Calculated properties

Q: What does DFT-r2SCAN give for AgCrSnSe4 (Imma) (at 600 K)?
A: The lattice thermal conductivity (a) is 1.4 W/(m K), the lattice thermal conductivity (b) is 1.5 W/(m K) and the lattice thermal conductivity (c) is 1.4 W/(m K).

Task: estimate the DFT-r2SCAN result for CuZn2GaS4 (I-42m) (at 600 K).
Answer: lattice thermal conductivity (a) 6.8 W/(m K), lattice thermal conductivity (b) 6.8 W/(m K) and lattice thermal conductivity (c) 7.2 W/(m K)